Computed values

At the DFT-r2SCAN level, AlRuFe2Sc2(1 0 1) (Cmcm, orthorhombic) shows a γ_surf of 1.92 J m-2.
According to DFT-r2SCAN, TcTaSn15Zr7O48(-1 1 1) (P1, triclinic) has a γ_surf of 1.15 J m-2.
According to DFT-r2SCAN, Sc4Ba3O9(10-17) (R-3, rhombohedral) has a γ_surf of 1.12 J m-2.
According to DFT-r2SCAN, AlLa3C(1 1 2) (Imma, orthorhombic) has a γ_surf of 0.85 J m-2.
At the DFT-r2SCAN level, Y3La5O12(0 1 0) (P1, triclinic) (remark: may be polar) shows a γ_surf of 1.14 J m-2.
At the DFT-r2SCAN level, the (001) surface of LaDyO3 (Pnma) shows a γ_surf of 1.23 J m-2.
At the DFT-r2SCAN level, PtRhP(1 1 0) (F-43m, cubic) shows a γ_surf of 1.13 J m-2.
According to r2SCAN+rVV10, Sc3SiSe2(1 3 1) (C2/c, monoclinic) has a γ_surf of 0.83 J m-2.